DFT results

Within LAK on r2SCAN geometries, a Zn atom (bonded to 5 O; 3.29 Å from the defect) at an O vacancy holding one H (charge +1; as H on metal; the missing O was bonded to 1 Ga and 2 Zn; nearest metals Ga at 1.7 Å, Zn at 1.9 Å, Zn at 3.3 Å, Zn at 3.3 Å and Ga at 3.3 Å) in amorphous Ga-Zn oxide (Ga:Zn = 1:2) (remark: such values missed their lab check; a learned potential made the glass) is found to have a C_Q(⁶⁷Zn) of -18.6 MHz.
A Zn atom (bonded to 4 O; 1.74 Å from the defect) at an O vacancy with two H 3.6 and 3.9 Å away (charge +2; as one H on metal and a hydroxyl; the missing O was bonded to 1 In and 3 Zn; the metals nearest to the vacant site are Zn at 1.7 Å, Zn at 2.2 Å, Zn at 2.2 Å, In at 2.5 Å and Zn at 3.0 Å) in amorphous In-Ga-Zn oxide (In:Ga:Zn = 2:1:3) was studied in r2SCAN (remark: such values missed their lab check; a learned potential made the glass), where its C_Q(⁶⁷Zn) equals 19.9 MHz and its EFG asymmetry parameter η equals 0.61.
A Zn atom (bonded to 5 O; 2.84 Å from the defect) at interstitial H (charge +1; as a hydroxyl; nearest metals Ga at 2.5 Å, Zn at 2.6 Å, Zn at 2.8 Å, In at 2.9 Å and In at 2.9 Å) in amorphous In-Ga-Zn-O (In:Ga:Zn = 2:3:1) was studied in HSE06 on r2SCAN geometries (remark: such values missed their lab check; a learned potential made the glass), where its C_Q(⁶⁷Zn) equals -13.5 MHz.
A Zn atom (bonded to 3 O and 1 H; to 4 O without the defect; 1.69 Å from the defect) at an O vacancy holding one H (charge +1; as H on metal; the missing O was bonded to 4 Zn; nearest metals Zn at 1.9 Å, Zn at 2.0 Å, Zn at 2.2 Å, Zn at 2.3 Å and Zn at 2.7 Å) in indium zinc oxide (amorphous, 1 In per 5 Zn) was studied in LAK on r2SCAN geometries (remark: such values missed their lab check; a learned potential made the glass), where its C_Q(⁶⁷Zn) equals 8.4 MHz.
Within HSE06 on r2SCAN geometries, a Zn atom (bonded to 4 O; 2.83 Å from the defect) at an O vacancy (charge 0; the missing O was bonded to 1 In and 3 Zn; nearest metals Zn at 1.6 Å, In at 1.6 Å, Zn at 2.2 Å, Zn at 2.8 Å and In at 3.3 Å) in amorphous In-Zn oxide (In:Zn = 1:2) (remark: such values missed their lab check; a learned potential made the glass; it may ionize in a larger cell) is found to have a C_Q(⁶⁷Zn) of 26.3 MHz.
A Zn atom (bonded to 3 O; to 4 O without the defect; 2.20 Å from the defect) at an O vacancy with one H 2.2 Å away (charge -1; as H on metal; the missing O was bonded to 1 In and 3 Zn; the metals nearest to the vacant site are Zn at 1.6 Å, In at 1.9 Å, Zn at 2.1 Å, Zn at 2.2 Å and Zn at 3.2 Å) in indium zinc oxide (amorphous, 1 In per 3 Zn) was studied in r2SCAN (remark: such values missed their lab check; a learned potential made the glass; the structure isn't a minimum in HSE06; it may ionize in a larger cell; metals trap two of the electrons, and in HSE06 such forms are almost never as stable as charge +1), where its C_Q(⁶⁷Zn) equals 44.5 MHz and its EFG asymmetry parameter η equals 0.75.
A Zn atom (neighbours O at 1.94, 1.94 and 2.06 Å; H at 1.58 Å; nearest metal Zn at 2.87 Å; 1.58 Å from the defect) at interstitial H (charge -1; as H on metal; nearest metals Zn at 1.6 Å, In at 2.0 Å, Zn at 2.7 Å, Zn at 2.8 Å and Zn at 3.1 Å) in amorphous In-Ga-Zn-O (In:Ga:Zn = 4:2:3) was studied in r2SCAN (remark: such values missed their lab check; a learned potential made the glass; usually not the lowest form at this charge; includes a lasting rearrangement of the glass; the sign means little, as η is near 1), where its C_Q(⁶⁷Zn) equals -15.4 MHz and its EFG asymmetry parameter η equals 0.96.
Within HSE06 on r2SCAN geometries, a Zn atom (bonded to 4 O; 3.24 Å from the defect) at an O vacancy holding two H (charge 0; as two H on metals; the missing O was bonded to 2 In and 2 Zn; nearest metals Zn at 2.1 Å, In at 2.3 Å, In at 2.5 Å, In at 3.0 Å and Zn at 3.3 Å) in indium zinc oxide (amorphous, 2 In per 1 Zn) (remark: such values missed their lab check; a learned potential made the glass; includes a lasting rearrangement of the glass; the sign means little, as η is near 1) is found to have a C_Q(⁶⁷Zn) of 9.3 MHz.
Within r2SCAN, a Zn atom (bonded to 4 O; 2.52 Å from the defect) at interstitial H (charge +1; as a hydroxyl; nearest metals In at 2.5 Å, Zn at 2.5 Å, Zn at 2.5 Å, Ga at 2.8 Å and Zn at 3.1 Å) in InGaZnO4 in the amorphous phase (remark: such values missed their lab check; a learned potential made the glass) is found to have a C_Q(⁶⁷Zn) of 13.7 MHz and an EFG asymmetry parameter η of 0.58.
A Zn atom (bonded to 5 O; 3.96 Å from the defect) at an O vacancy holding one H (charge -1; as H on metal; the missing O was bonded to 1 Ga and 3 Zn; nearest metals Zn at 1.7 Å, Ga at 1.7 Å, Zn at 1.8 Å, Zn at 2.1 Å and Zn at 3.7 Å) in amorphous Ga-Zn oxide (Ga:Zn = 1:1) was studied in HSE06 on r2SCAN geometries (remark: such values missed their lab check; a learned potential made the glass; it may ionize in a larger cell; metals trap two of the electrons), where its C_Q(⁶⁷Zn) equals -22.3 MHz.
Within HSE06 on r2SCAN geometries, a Zn atom (bonded to 4 O; to 5 O without the defect; 2.66 Å from the defect) at an O vacancy with one H 4.0 Å away (charge -1; as H on metal; the missing O was bonded to 2 In and 2 Zn; the metals nearest to the vacant site are In at 1.3 Å, In at 1.7 Å, In at 2.8 Å, Zn at 3.8 Å and Ga at 3.8 Å) in amorphous In-Ga-Zn-O (In:Ga:Zn = 3:1:2) (remark: such values missed their lab check; a learned potential made the glass; metals trap two of the electrons, and in HSE06 such forms are almost never as stable as charge +1) is found to have a C_Q(⁶⁷Zn) of -15.3 MHz.
Within HSE06 on r2SCAN geometries, a Zn atom (bonded to 4 O at 1.87 to 2.27 Å) in amorphous Ga-Zn oxide (Ga:Zn = 1:5) (defect-free, quenched sample 7) (remark: such values missed their lab check; a learned potential made the glass) is found to have a C_Q(⁶⁷Zn) of 39.6 MHz.
A Zn atom (bonded to 4 O at 1.91 to 2.01 Å) in amorphous In-Ga-Zn oxide (In:Ga:Zn = 3:1:1) (defect-free, quenched sample 6) was studied in HSE06 on r2SCAN geometries (remark: such values missed their lab check; a learned potential made the glass), where its C_Q(⁶⁷Zn) equals 17.2 MHz.
A Zn atom (bonded to 5 O; 3.86 Å from the defect) at an O vacancy holding one H (charge +1; as H on metal; the missing O was bonded to 3 In and 1 Ga; nearest metals Ga at 1.9 Å, In at 2.3 Å, In at 2.5 Å, In at 2.8 Å and In at 3.5 Å) in amorphous In-Ga-Zn-O (In:Ga:Zn = 10:1:1) was studied in HSE06 on r2SCAN geometries (remark: such values missed their lab check; a learned potential made the glass), where its C_Q(⁶⁷Zn) equals 15.7 MHz.
A Zn atom (bonded to 4 O; 3.74 Å from the defect) at an O vacancy with one H 3.4 Å away (charge -1; as H on metal; the missing O was bonded to 1 Ga and 2 Zn; the metals nearest to the vacant site are Zn at 1.6 Å, Zn at 1.7 Å, Zn at 2.1 Å, Zn at 2.2 Å and Zn at 3.3 Å) in amorphous In-Ga-Zn oxide (In:Ga:Zn = 1:1:4) was studied in r2SCAN (remark: such values missed their lab check; a learned potential made the glass; it may ionize in a larger cell; metals trap two of the electrons, and in HSE06 such forms are almost never as stable as charge +1; includes a lasting rearrangement of the glass), where its C_Q(⁶⁷Zn) equals -22.2 MHz and its EFG asymmetry parameter η equals 0.86.
A Zn atom (bonded to 4 O; to 3 O without the defect; 2.72 Å from the defect) at an O vacancy holding two H (charge +2; as one H on metal and a hydroxyl; the missing O was bonded to 2 Ga and 1 Zn; nearest metals Ga at 1.7 Å, Zn at 2.1 Å, Ga at 2.9 Å, Ga at 3.1 Å and Zn at 3.3 Å) in amorphous In-Ga-Zn-O (In:Ga:Zn = 1:2:1) was studied in LAK on r2SCAN geometries (remark: such values missed their lab check; a learned potential made the glass; includes a lasting rearrangement of the glass), where its C_Q(⁶⁷Zn) equals 36.6 MHz.
A Zn atom (bonded to 4 O at 1.93 to 2.02 Å) in amorphous In-Ga-Zn-O (In:Ga:Zn = 1:3:6) (defect-free, quenched sample 8) was studied in r2SCAN (remark: such values missed their lab check; a learned potential made the glass), where its C_Q(⁶⁷Zn) equals 14.5 MHz and its EFG asymmetry parameter η equals 0.52.
Within LAK on r2SCAN geometries, a Zn atom (bonded to 4 O; 3.62 Å from the defect) at an O vacancy with one H 2.2 Å away (charge -1; as H on metal; the missing O was bonded to 2 In and 1 Zn; the metals nearest to the vacant site are Zn at 1.7 Å, In at 1.7 Å, In at 1.9 Å, Zn at 3.1 Å and Zn at 3.5 Å) in amorphous In-Zn oxide (In:Zn = 1:1) (remark: such values missed their lab check; a learned potential made the glass; it may ionize in a larger cell; metals trap two of the electrons, and in HSE06 such forms are almost never as stable as charge +1) is found to have a C_Q(⁶⁷Zn) of 30.0 MHz.
A Zn atom (bonded to 5 O at 2.02 to 2.35 Å) in amorphous In-Ga-Zn-O (In:Ga:Zn = 5:1:6) (defect-free, quenched sample 5) was studied in HSE06 on r2SCAN geometries (remark: such values missed their lab check; a learned potential made the glass; the sign means little, as η is near 1), where its C_Q(⁶⁷Zn) equals -14.1 MHz.
A Zn atom (bonded to 4 O; 3.66 Å from the defect) at an O vacancy holding one H (charge -1; as H on metal; the missing O was bonded to 3 Ga and 1 Zn; nearest metals Ga at 1.6 Å, Ga at 1.7 Å, Ga at 2.3 Å, Zn at 2.6 Å and Ga at 3.4 Å) in amorphous Ga-Zn oxide (Ga:Zn = 5:1) was studied in LAK on r2SCAN geometries (remark: such values missed their lab check; a learned potential made the glass; metals trap two of the electrons), where its C_Q(⁶⁷Zn) equals -17.6 MHz.
Within HSE06 on r2SCAN geometries, a Zn atom (bonded to 4 O; 2.71 Å from the defect) at an O vacancy (charge 0; the missing O was bonded to 2 In and 1 Zn; nearest metals Zn at 1.7 Å, In at 2.1 Å, In at 2.5 Å, Zn at 2.7 Å and In at 3.0 Å) in amorphous In-Zn oxide (In:Zn = 5:1) (remark: such values missed their lab check; a learned potential made the glass; it may ionize in a larger cell; the sign means little, as η is near 1) is found to have a C_Q(⁶⁷Zn) of -20.5 MHz.
Within HSE06 on r2SCAN geometries, a Zn atom (bonded to 4 O at 1.92 to 2.01 Å) in gallium zinc oxide (amorphous, 2 Ga per 1 Zn) (defect-free, quenched sample 8) (remark: such values missed their lab check; a learned potential made the glass) is found to have a C_Q(⁶⁷Zn) of 20.6 MHz.
A Zn atom (bonded to 4 O at 1.95 to 2.07 Å) in amorphous In-Ga-Zn-O (In:Ga:Zn = 4:1:1) (defect-free, quenched sample 5) was studied in r2SCAN (remark: such values missed their lab check; a learned potential made the glass), where its C_Q(⁶⁷Zn) equals 26.7 MHz and its EFG asymmetry parameter η equals 0.48.
A Zn atom (bonded to 4 O; 3.02 Å from the defect) at interstitial H (charge -1; as a hydroxyl; nearest metals Zn at 2.4 Å, In at 2.5 Å, Zn at 2.6 Å, Zn at 3.0 Å and In at 3.0 Å) in amorphous In-Ga-Zn-O (In:Ga:Zn = 2:1:2) was studied in HSE06 on r2SCAN geometries (remark: such values missed their lab check; a learned potential made the glass; it may ionize in a larger cell; metals trap two of the electrons, and in HSE06 such forms are almost never as stable as charge +1; includes a lasting rearrangement of the glass; the sign means little, as η is near 1), where its C_Q(⁶⁷Zn) equals -17.8 MHz.